According to r2SCAN+rVV10, I4/mmm Dy2O2Te(103) on Pm-3m BaSnO3(110) has a work of separation of 1.23 J/m², a shortest distance across of 2.14 Å and an interface dipole of -0.575 eV.